GGA-PBEsol run on V₂Ta Laves phase in No. 227, Sc substituting for Ta, 12.5% Sc finished: a-axis lattice constant = 7.074 angstrom, average of the 16 shortest interatomic distances from the doping site = 2.998 angstrom, change in cell volume per atom = 1.016 %
r²SCAN run on Co₈TaTi₃ in No. 160, neutral Co vacancy (site 1 of 4), 36-atom cell, from the pure elements (remark: doubtful) finished: formation energy E_f = 2.1 eV
BEEF-vdW run on Co₂Nb₂TiHfSi₄ in No. 8 finished: volume per atom = 14 Å³/atom
HSE run on ZrCo₂Si₂ in No. 139, Mo substituting for Co, 1 in 10 finished: energy of substitution = 2.1 eV
HSE03+SOC run on Hf₂CN in No. 129, (100) slab, 6.4 Å film finished: electronic DOS in a window of about ±0.2 eV centered on the Fermi energy = 0.426 states/eV per atom
AM05 run on Ba₂Ca₂PBiO in No. 107, neutral interstitial Ca, 35-atom cell, from the pure elements (remark: doubtful: it includes the strain energy of another functional's geometry) finished: formation energy E_f = 2.4 eV
r²SCAN run on RuAsSe in No. 4 finished: a-axis lattice constant = 6.120 angstrom, b-axis length = 6.089 angstrom, unit-cell edge length c = 6.200 angstrom, ρ = 7.961 g/cc, average distance from each atom to its closest neighbor = 2.433 angstrom, ∠(a, c) of the conventional cell = 113.0 deg; vs lab value: RuAsSe (arsenopyrite type, P21/c): density 8.11 g/cm³ (298 K, X-ray density)
r²SCAN run on Sr₇Ba₂ in No. 164, neutral interstitial Ba, 36-atom cell, Ba-rich finished: formation energy E_f = 1.3 eV